gas-phase dissociation SeMe(NHMe)⁺ → SeMe⁺ + NHMe by ωB97M-V//ωB97X-D3(BJ) (remark: not checked against measurements) => energy change on dissociation at 0 K 3.51 eV